compound; system; method; result
hydroxylated monoclinic-phase HfO₂ (1̄11), OH site density 2.3 per nm² terminal plus 2.3 per nm² bridging; reaction O-H* + ZrCp(NMe2)3 → O-Zr(C5H5)(NMe2)2* + HNMe2 (first ligand exchange), 1.31 nm² simulation cell; r2SCAN+rVV10; length of the newly formed Zr-O bond in the product 2.09 Å
hydroxylated bixbyite In2O3(111), with 3.4 bridging OH per nm²; reaction O-H* + ZrCl4 → O-ZrCl3* + HCl (first ligand exchange), 1.78 nm² cell; r2SCAN+rVV10; new Zr-O bond length in the product 1.84 Å